DFT results

According to r²SCAN+rVV10, Bi impurity replacing Hf at the 180° DW on (010) in the polar o-phase (Pca2_1) of Hf0.5Zr0.5O2 (with the tetragonal pattern reversed and the polar layers in register, which is locally Pbca, cations ordered in planes that alternate along c, charge -1, defect at (0, 0, 0) of the non-polar parent's cell, one defect per 53 Å² of wall) has a shortest bond of Bi (at its best place at the wall) of 2.21 Å, a Bader charge of Bi (at its best place at the wall) of 2.04 e, a shortest bond of Bi (in its preferred domain) of 2.19 Å and a Bader charge of Bi (in its preferred domain) of 2.05 e.